We ran transition-state theory on PBEsol with r2SCAN+rVV10's prefactor on a single Pd adatom at a close-packed step of Cu(100) (remark: the same calculation in r2SCAN+rVV10 missed its lab check on barriers) and found that its k_terrace per path for hopping (T = 25 °C) is 0.44 s⁻¹, its k_terrace per path for hopping (T = 100 °C) is 170 s⁻¹, its k_terrace per path for hopping (T = 250 °C) is 150000 s⁻¹ and its k_terrace per path for hopping (T = 400 °C) is 6.2e+06 s⁻¹.

When C substituting for Si at the Σ3 (111)[1-10] symmetric tilt grain boundary in fluorite NiSi2 (one solute atom per 0.88 nm²) is calculated with r²SCAN (remark: not checked against measurements), the free-surface segregation energy from its most stable form, off the lattice sites beside an empty Si site, in bulk NiSi2 (negative if bound) (solute at its most stable site on either fracture surface) is -0.76 eV.

When CHOH on ethylbenzene-modified Ru(10-15) (1.8 ethylbenzene molecules nm⁻²) (1.69 nm² cell, PhEt: ethylbenzene) is calculated with r2SCAN+rVV10//rev-vdW-DF2 (remark: the same calculation in rev-vdW-DF2 missed its lab check on clean surfaces), the reaction energy to form it from the gases CH4, H2O and H2 is 0.95 eV.

When the aqueous conversion of [As(C3H3O4)2(OH)4]⁻ (octahedral, singlet, ligand bound by 2 carboxyl O, protonated at carboxyl O ×2) to [As(C3H2O4)(C3H3O4)(OH)3]⁻ (octahedral, singlet, ligand bound by 3 carboxyl O, protonated at carboxyl O) (balanced by liquid water; ligand, in any protonation state: malonate) is calculated with ωB97M-V/SMD//B3LYP-D4 with no outer waters (remark: not checked against measurements), the standard Gibbs energy change at 25 °C is -17.0 kJ/mol.

When the etch step (*Si)3SiBr + HF(g) → (*Si)2SiBrF + *SiH (HF breaking the Si-Si back bond) on Si(111), with one Br on each top Si atom (1.15 nm² cell) is calculated with RPBE//r2SCAN+rVV10 (remark: r2SCAN+rVV10 missed its lab check on barriers; a higher saddle may lie on the way; other bonds change too), the Ea (from the adsorbed state) is 2.95 eV and the barrier height relative to the separated reactants is 2.95 eV.

We ran DD-PBE0 on HSE06 geometries on a Rh atom occupying a Si lattice site (RhSi) in 4H-silicon carbide (4H polytype, charge -2, spin 3/2, on the hexagonal site of Si, about C3v symmetry, nucleus: Si with 4 C at 1.83 to 1.90 Å, 3.08 Å from the atom with the most spin, mean of 3 alike) (remark: the isotropic part lacks core polarization) and found that its isotropic hyperfine interaction with the ²⁹Si nucleus is -3.55 MHz and its b(²⁹Si) (A∥ = a + 2b) is 0.18 MHz.

When a Zr atom occupying an Al lattice site complexed with a N self-interstitial (Zr(Al)–N(i)) in wurtzite aluminum nitride (charge 0, atom: N with 1 N at 1.48 Å, 2 Al at 1.78 to 1.91 Å and 1 Zr at 2.08 Å, part of the defect) is calculated with r²SCAN, the ground-state q_Bader(N) is -1.43 e and the change in N Bader charge relative to the perfect crystal is 0.97 e.

We ran HSE06-D3(BJ)//r2SCAN+rVV10 on the etch step Cl2(g) → Cl (on a further Ge) + Cl (on a further Si), with the surface's Si-Ge parted (the first reaction of Cl2 near the Si-Ge dimer bond of (*Ge)2(*GeH)SiH) on Si0.5Ge0.5(100)-(2×1) surface, each dimer atom capped by one H (near the site: one Ge atom starts bonded to H at 1.54, Si at 2.40, Si at 2.41, Si at 2.44 Å, 1.22 nm² cell) (remark: not checked against measurements; one random arrangement of the alloy) and found that its adsorption energy E_ads prior to reaction, with negative values for exothermic adsorption is -0.24 eV and its product energy with respect to the separated reactants is -3.27 eV.